V6OsSi (Pm-3); r²SCAN; ΔE_f -0.43 eV/atom
LiCoBr2F (C2/m); r2SCAN+U; ΔE_f -1.64 eV/atom
Nd3TiSb5 (P6_3/mcm); r2SCAN+rVV10; ΔE_f -1.08 eV/atom
CoSbF6 (P-1); r2SCAN+U+rVV10; ΔE_f -2.40 eV/atom
Al4O5 (R-3m); r²SCAN; ΔE_f -2.76 eV/atom
CrNiSi2 (P2_1); r²SCAN; ΔE_f -0.28 eV/atom
Nb2Rh2B3 (C2/m); r²SCAN; ΔE_f -0.64 eV/atom
Ga2ZrO3 (P4/nmm); r²SCAN; ΔE_f -2.27 eV/atom